Task: estimate the PBEsol result for germanium on the silicon site (next to 1 C) in cubic Si7C in P-43m, No. 215 (1 of 28 replaced).
Answer: unit-cell edge length a 5.170 Å, average distance from the impurity site to its closest neighbour 2.113 Å and volume change per atom 0.504 %

Task: estimate the PBEsol result for tetragonal Cu10Hg2Sb4S13 in I-42m, No. 121.
Answer: unit-cell edge length a 10.27 Å and lattice parameter c 10.64 Å

Task: estimate the PBEsol result for Cl substituting for O in RuO2 in P42/mnm (25% Cl).
Answer: unit-cell edge length a 4.809 Å, lattice parameter c 3.138 Å, average of the 3 shortest interatomic distances from the doping site 2.347 Å and volume change per atom 16.37 %

Q: What does PBEsol give for sulfur on the arsenic site (site 1 of 2) in orthorhombic ordered InP0.25As0.75 in Pmm2, No. 25 (1 of 12 replaced)?
A: The unit-cell edge length a is 4.273 Å, the length of lattice vector b is 8.549 Å, the lattice parameter c is 6.050 Å, the average of the 4 shortest interatomic distances from the doping site is 2.646 Å and the volume change per atom is 0.469 %.

Task: estimate the PBEsol result for Au substituting for Mg (site 3 of 3) in Mg5ZnO6 in C2/m (20% Au).
Answer: unit-cell edge length a 13.05 Å, length of lattice vector b 3.075 Å, lattice parameter c 6.302 Å, average of the 6 shortest interatomic distances from the doping site 2.321 Å and volume change per atom 8.800 %

Q: What does PBEsol give for monoclinic ordered ZnS0.5Se0.5 in C2, No. 5?
A: The unit-cell edge length a is 5.498 Å, the length of lattice vector b is 5.497 Å, the lattice parameter c is 5.499 Å, the crystal density is 4.831 g cm⁻³, the mean nearest-neighbour (NN) spacing is 2.360 Å and the mean bond length at the S site for 4-fold coordination is 2.339 Å.

Task: estimate the PBEsol result for monoclinic AuAlS3 in Cc, No. 9.
Answer: unit-cell edge length a 5.464 Å, length of lattice vector b 11.26 Å, lattice parameter c 6.774 Å, crystal density 5.476 g cm⁻³, mean nearest-neighbour (NN) spacing 2.354 Å and conventional-cell β 111.3 degrees

Q: What does rev-vdW-DF2 give for Mo2S3Te in P3m1?
A: The unit-cell edge length a is 3.255 Å and the lattice parameter c is 12.74 Å.

Task: estimate the r²SCAN result for orthorhombic Ag2PdSn in Pmmn, No. 59.
Answer: unit-cell edge length a 4.730 Å, length of lattice vector b 5.687 Å, lattice parameter c 5.272 Å, crystal density 10.32 g cm⁻³, mean nearest-neighbour (NN) spacing 2.816 Å and shortest interatomic distance d_min 2.807 Å

Q: What does PBEsol give for iron on the titanium site (site 2 of 2) in orthorhombic La2Ti2O7 in Cmc2_1, No. 36 (1 of 8 replaced)?
A: The unit-cell edge length a is 3.912 Å, the length of lattice vector b is 25.40 Å, the lattice parameter c is 5.471 Å, the average of the 5 shortest interatomic distances from the doping site is 1.909 Å and the volume change per atom is -0.663 %.

Task: estimate the PBE result for hexagonal GeSb2Te4.
Answer: unit-cell edge length a 4.324 Å, lattice parameter c 39.37 Å, crystal density 6.460 g cm⁻³, mean nearest-neighbour (NN) spacing 3.022 Å and shortest interatomic distance d_min 2.987 Å
Measurements on it find a = 4.25, c = 41 Å (trigonal) and a density of 6.467 g/cm³ (stable, layered, calculated from lattice parameters).

Task: estimate the rev-vdW-DF2 result for ZnSn3O4 in P4mm.
Answer: unit-cell edge length a 3.869 Å, lattice parameter c 9.442 Å, crystal density 5.704 g cm⁻³, mean nearest-neighbour (NN) spacing 2.157 Å and mean bond length at the Zn site for 4-fold coordination 2.007 Å

Q: What does r²SCAN give for ZnGeN2 in R-3m?
A: The unit-cell edge length a is 2.957 Å and the lattice parameter c is 15.09 Å.

Task: estimate the PBEsol result for trigonal In6As3SbP2 in P31m, No. 157.
Answer: unit-cell edge length a 7.436 Å, lattice parameter c 7.054 Å, crystal density 5.395 g cm⁻³, mean nearest-neighbour (NN) spacing 2.602 Å and shortest interatomic distance d_min 2.550 Å

Q: What does PBEsol give for titanium on the yttrium site in rhombohedral YSc2AlN4 in R3m, No. 160 (1 of 4 replaced)?
A: The unit-cell edge length a is 3.146 Å, the lattice parameter c is 30.61 Å, the average of the 6 shortest interatomic distances from the doping site is 2.180 Å and the volume change per atom is -2.679 %.

Task: estimate the r²SCAN+rVV10 result for Bi substituting for Te in Ge4SSe2Te in Pm (1 in 4).
Answer: unit-cell edge length a 4.520 Å, length of lattice vector b 3.832 Å, lattice parameter c 11.15 Å, average of the 3 shortest interatomic distances from the doping site 2.808 Å and volume change per atom 0.013 %

Q: What does r²SCAN give for nitrogen on the carbon site (4-fold site) in tetragonal PbSi4C5 in I-4, No. 82 (with 5% nitrogen)?
A: The unit-cell edge length a is 7.126 Å, the lattice parameter c is 4.534 Å, the average of the 4 shortest interatomic distances from the doping site is 1.955 Å and the volume change per atom is -0.390 %.

Task: estimate the r²SCAN result for HfTiS4 in Cmmm.
Answer: unit-cell edge length a 8.385 Å, length of lattice vector b 8.447 Å, lattice parameter c 3.572 Å, crystal density 4.654 g cm⁻³, mean nearest-neighbour (NN) spacing 2.440 Å and shortest interatomic distance d_min 2.400 Å

Task: estimate the PBEsol result for orthorhombic ordered Mg0.25Zn0.75O in Amm2, No. 38.
Answer: unit-cell edge length a 3.264 Å, length of lattice vector b 7.797 Å and lattice parameter c 7.791 Å

Task: estimate the r²SCAN result for cubic SrPt2 in Fd-3m, No. 227.
Answer: unit-cell edge length a 7.828 Å, crystal density 13.23 g cm⁻³, mean nearest-neighbour (NN) spacing 2.927 Å and mean bond length at the Pt site for 6-fold coordination 2.768 Å
Experimentally, it has a = 7.761 Å (MgCu2 type) and a density of 13.65 g/cm³ (Cu2Mg type (C15)).

Q: What does PBE give for rhombohedral ordered In0.5Ga0.5AlO3 in R3, No. 146?
A: The unit-cell edge length a is 5.053 Å and the lattice parameter c is 13.72 Å.

Task: estimate the PBEsol result for hexagonal Ti3Co3GeSi2 in P-6, No. 174.
Answer: unit-cell edge length a 6.018 Å and lattice parameter c 3.669 Å

Q: What does PBE+D3(BJ) give for Bi substituting for Te in trigonal Te in P3221 (1 in 27)?
A: The unit-cell edge length a is 4.307 Å, the lattice parameter c is 5.933 Å, the average of the 2 shortest interatomic distances from the doping site is 3.015 Å and the volume change per atom is 0.189 %.

Q: What does r²SCAN+D3(BJ) give for niobium on the hafnium site (next to 4 Se and 2 Te) in trigonal ordered HfTe0.5Se1.5 in P-3m1, No. 164 (with 8.33% niobium)?
A: The unit-cell edge length a is 7.541 Å, the lattice parameter c is 6.422 Å, the average of the 6 shortest interatomic distances from the doping site is 2.691 Å and the volume change per atom is -1.403 %.